| Formula | Space group | Method | AFQMC equilibrium volume [Å³ per atom] | AFQMC bulk modulus [GPa] |
|---|---|---|---|---|
| ZrSnO4 | P2/c | AFQMC on the volume (with the RPA's size correction and r2SCAN's curve) | 11.99 | 162.5 |